Computed values

## one Cu atom replacing one Al atom 4.7 Å under the Al-terminated (001) face of theta-phase CuAl2
RPBE on rescaled rev-vdW-DF2 geometries results
remark: the same calculation in rev-vdW-DF2 missed its lab check on pure metals
reaction energy ΔE for host + Cu(s) → Cu-substituted host + Al(s): 0.25 eV

## reaction SiCl2(CO)(g) + e⁻ → SiCl2⁻(g) + CO(g)
PBE0-D3(BJ)//ωB97X-D3(BJ) results
remark: not checked against measurements
minimum energy thermochemically required for the reaction at 0 K: -1.19 eV

## HfO2(-111) (monoclinic, hydroxylated, 2.3 terminal OH nm⁻² + 2.3 bridging OH nm⁻²), surface Hf atom (bonded to 6 O, and to Br of the adsorbate; 1.8 Å below the adsorbate-free surface's top heavy atom) beside the adsorbed product of the step O-H* + O-HfBr3* → (O)2HfBr2* + HBr (earlier: HfBr4 binds at O-H and loses Br as HBr), at a coverage of 0.76/nm²
HSE06 ΔSCF on r2SCAN+rVV10 geometries results
remark: its lab check passed, but had no case like this; its calibration, in a metal, may not carry over; the product may have lower forms; less sure for a transition metal in a compound
Hf 4f7/2 XPS binding energy referred to the vacuum level of the surface before adsorption and calibrated to a single measured peak: 21.41 eV

## hydroxylated monoclinic ZrO2 (-111) facet with 4.5 μ-OH groups per nm², C atom (bonded to O and 2 C, and to O of the surface) of intact adsorbed hexafluoroacetylacetone (enol), at a coverage of 0.75/nm²
PBEsol ΔSCF on r2SCAN+rVV10 geometries results
remark: its lab check passed, but had no case like this; at best metastable, as a reacted form is lower; a bond of the surface opens
C 1s XPS binding energy referred to the vacuum level of the surface before adsorption and calibrated to a single measured peak: 293.37 eV

## Si vacancy near the interface of HfO2/SiO2 on Si0.75Ge0.25(001) strained to Si, 7.3 Å into the Si0.75Ge0.25 from interface 1, the upper (001) face of Si0.75Ge0.25 against SiO2, at a site bonded to 2 Ge + 2 Si, Fermi level at the VBM of Si0.75Ge0.25, against Si
HISS results
remark: one site in one model; a charge may be bound only by the small cell; an unsure charge correction; not checked against measurements
defect formation energy E_f for q = -4: 5.21 eV

## reaction Ru(cymene)(chd)* → Ru(cyclo[CH2CHCHCHCHCH])(cymene)* + H* on Ru(0001) precovered with 5.7 NH per nm², 1.59 nm² cell, chd: 1,3-cyclohexadiene, cymene: p-cymene
harmonic transition-state theory on RPBE//rev-vdW-DF2 results
remark: may be too fast, as any rise to the separated fragments isn't counted; the reactant is unbound in this method, so this means little
log10(k1/s⁻¹), forward step, T = 200 °C: -0.9
log10(k1/s⁻¹), forward step, T = 300 °C: 1.3
log10(k1/s⁻¹), forward step, T = 400 °C: 2.9

## Si4O5N2 on Si(001), Si dangling bond (backed by three Si, a model of the Pb1 centre) near the interface, 1.0 Å into the Si from interface 2, total charge 0, reaction: among the atoms of Si-F + H2O, a step that breaks Si-F and Si-O and forms Si-O and Si-F
RPBE results
remark: one path at one site in one model; a more direct path may be much lower; not checked against measurements
saddle-point energy measured from the neutral passivated site and a gas-phase H2O molecule at infinite separation: 2.81 eV

## vapor-phase conversion of ScCl3 to Sc(CH3N(CH3)NH)Cl2 by protonolysis with (CH3)2NNH2 (byproduct HCl)
ωB97M-V//ωB97X-D3(BJ) results
remark: this method missed its lab check on transition metals' reaction enthalpies
enthalpy change from reactants to products at 298 K: 11.1 kJ/mol
reaction Gibbs energy ΔrG at 100 °C and 1 bar: 19.8 kJ/mol
reaction Gibbs energy ΔrG at 200 °C and 1 bar: 22.2 kJ/mol
reaction Gibbs energy ΔrG at 300 °C and 1 bar: 24.5 kJ/mol
reaction Gibbs energy ΔrG at 400 °C and 1 bar: 26.6 kJ/mol

## one Mg atom on free-standing pristine monolayer h-BN, at the transition state for passing through
r2SCAN+rVV10 results
perpendicular distance from the mid-plane of the sheet: 0.16 angstrom
Mg Bader charge: 1.69 e
μ_Mg (Hirshfeld): 0.00 μB
total magnetic moment: 0 μB
shortest magnesium–nitrogen distance: 1.83 angstrom
energy cost of deforming the sheet: 12.35 eV

## interstitial molybdenum impurity in amorphous hydrogenated carbon (a-C:H, 36% H), Fermi energy at midgap
DD-PBE0 on r2SCAN geometries results
remark: not checked against measurements; the glass is a bond-switching model; no lower charge was tried; an electronic state is unsure
thermodynamically stable charge state: 0.00 e

## gas-phase reaction Zr(NMe2)(OiPr)3 → Zr(NMe2)(OiPr)2 + OiPr
CCSD(T)//PBE0-D3(BJ) results
remark: not checked against measurements
bond dissociation enthalpy at 298 K: 484.7 kJ/mol

## bare, unpassivated (100) TiN, C atom (bonded to H, 2 C and Ru, and to Ti of the surface) of intact adsorbed (benzene)(1,3-cyclohexadiene)ruthenium, at a coverage of 0.86/nm²
r2SCAN on r2SCAN+rVV10 geometries results
remark: partly dissociated, with a bond stretched by over 18%
initial-state Bader charge of C (no core hole): -0.28 e
atoms-in-molecules (AIM) charge on C with the core vacancy present and its charge counted: -1.31 e
change in adsorbate Bader electron population from the ground state to the core-hole state (overestimates electron transfer): 0.75

## amorphous Si3N4 with 4.3 NH2 and 4.3 NH per nm², reaction Hf(NMe2)4 → HfC8H24N4* (in which the surface's N-Si bond parts; Hf(NMe2)4 = tetrakis(dimethylamido)hafnium), 1.16 nm² cell, gas at 10 Pa
transition-state theory on rev-vdW-DF2//r2SCAN+rVV10 results
remark: this method missed its lab check on sticking probabilities; its edge-sharing tetrahedra may be unusually reactive; one patch of a glass that a learned potential made; other bonds change too; the adsorbed molecule has a nearly broken bond; the slab has a lower form; with estimated vibrations
log10 of the net turnover frequency in s⁻¹ at 150 °C, neglecting competing reactions: -11.1
log10 of the net turnover frequency in s⁻¹ at 250 °C, neglecting competing reactions: -10.3
log10 of the net turnover frequency in s⁻¹ at 350 °C, neglecting competing reactions: -9.7
log10 of the net turnover frequency in s⁻¹ at 450 °C, neglecting competing reactions: -9.2

## α-cristobalite SiO2(101) with 4.9 single silanols per nm², etch step (*O)3SiF + HF(g) + iPrOH(g) → (*O)2SiF2 + *OH + CH3(CH(CH3)(OH))(g) (HF breaking the Si-O back bond, with iPrOH as the proton's relay), 1.63 nm² cell
rev-vdW-DF2//r2SCAN+rVV10 results
remark: not checked against measurements
energy change on co-adsorbing the two unreacted molecules (negative means bound): -1.38 eV
reaction energy from separated reactants to separated products: 0.15 eV
ΔE_rxn (separated reactants → separated products, best site found): -0.35 eV
E(adsorbed products) − E(separated reactants): -0.55 eV

## F-atom loss on electron ionization of gaseous BF(NH2) (products: B(NH2)⁺ + F + 2 e⁻)
B2GP-PLYP-D3(BJ)//ωB97X-D3(BJ) results
remark: not checked against measurements
minimum energy thermochemically required for the reaction at 0 K: 14.48 eV

## H_i in a-In-Ga-O (In:Ga = 1:2), Fermi level at the conduction band edge, relative to ½H2
r2SCAN results
remark: a learned potential made the glass; not checked against measurements
standard deviation across samples of the minimum formation energy over all sites, charge +1: 0.12 eV
sample-to-sample spread (1σ) in the formation energy at the most stable site for charge -1, taking only the hydride form for charge -1: 0.14 eV